## chalcopyrite CuAlS$_{2}$
r2SCAN meta-GGA results
modulus of rigidity (G): 38 GPa
modulus of elasticity: 100 GPa

## KYPt$_{2}$(001) surface (space group #59)
r2SCAN meta-GGA results
ionization energy: 1.97 eV

## Ga$_{4}$GeBiAs$_{2}$ (space group #25)
r2SCAN meta-GGA results
crystallographic density D$_{x}$: 5.94 g/cm³
formation energy ΔE$_{cp}$ relative to the most competing phases: 67 meV per atom
cohesive energy E$_{c}$: 3.07 eV per atom
density of states at the Fermi energy: 0.29 per eV per atom

## CaTaN$_{2}$ (space group #194)
r2SCAN meta-GGA results
incompressibility: 218 GPa

## Na$_{4}$BiNb$_{3}$O$_{12}$ (space group #148)
r2SCAN meta-GGA results
crystallographic density D$_{x}$: 4.85 g/cm³
formation energy ΔE$_{cp}$ relative to the most competing phases: 24 meV per atom
cohesive energy E$_{c}$: 5.35 eV per atom

## WSeCl$_{4}$ (space group #79)
r2SCAN+rVV10 results
crystallographic density D$_{x}$: 4.02 g/cm³
formation energy ΔE$_{cp}$ relative to the most competing phases: 24 meV per atom
cohesive energy E$_{c}$: 3.65 eV per atom

## 4H-GaSb, H interstitial defect
r2SCAN meta-GGA results
H–host binding energy for a single guest atom: -1.58 eV
ΔV$_{rel}$(H_i): 19.2 Å^3
change in total magnetic moment of the cell on adding one H atom: 0.00 Bohr magnetons

## In$_{3}$Bi (space group #221)
r2SCAN+rVV10 results
formation energy from the elements: 0.04 eV per atom

## PdRuO$_{4}$ (space group #65)
r2SCAN meta-GGA results
largest site-resolved magnetic moment: 0.98 Bohr magnetons
volume magnetization μ$_{0M}$: 0.00 T
absolute value of the spin polarization at E$_{F}$: 0.00 %
magnetic energy difference ΔE = E$_{other}$ − E$_{FM}$ (lowest-energy other order): -55 meV per magnetic atom

## Ni$_{2}$SnSe$_{3}$ (space group #4)
r2SCAN meta-GGA results
incompressibility: 77 GPa

## Mn$_{2}$GeO$_{6}$ (space group #136)
r2SCAN meta-GGA results
largest site-resolved magnetic moment: 2.43 Bohr magnetons
volume magnetization μ$_{0M}$: 0.00 T
magnetic energy difference ΔE = E$_{other}$ − E$_{FM}$ (lowest-energy other order): -36 meV per magnetic atom

## Ca2PdC6 (space group P-3m1)
r2SCAN meta-GGA results
magnetization M: 0.00 μB per atom

## CsRbCuAs (space group #31)
DD-r2SCANH with spin-orbit coupling results
DD-r2SCANH minimum direct gap minus fundamental gap: 0.00 eV

## GdBi$_{10}$CrGe$_{12}$Te$_{36}$ (space group #5)
r2SCAN+rVV10 results
atomic volume: 33.6 Å³/atom

## ScAlZr2N2 (space group P63/mmc)
r2SCAN meta-GGA results
formation energy from the elements: -1.50 eV per atom

## TlCu$_{2}$Te$_{2}$ (space group #139)
r2SCAN+rVV10 results
crystallographic density D$_{x}$: 8.03 g/cm³
formation energy ΔE$_{cp}$ relative to the most competing phases: -28 meV per atom
cohesive energy E$_{c}$: 3.31 eV per atom
density of states at the Fermi energy: 0.33 per eV per atom